Simulation summary

| crystal | space group | case | theory | result |
|---|---|---|---|---|
| Cs2Se | Pbca | gap: HSE06 | the Bethe-Salpeter equation (on r2SCAN's bands) | Bethe-Salpeter binding energy Eb of the first singlet exciton 0.393 eV; energy of the first bright exciton relative to the lowest singlet exciton 50 meV; energy of the first non-dark singlet exciton relative to the lowest singlet 47 meV |
| SrLuCuTe3 | Pnma | - | DFT-HSE06 | cell volume per atom 30 Å³/atom |
| Rb2MnTiBr6 | Pmma | - | r2SCAN+U+rVV10 | density ρ 4.08 g/cm³; energy relative to competing phases -6 meV per atom |
| RbCr2F6 | C2/m | - | r2SCAN+U | density ρ 3.60 g/cm³ |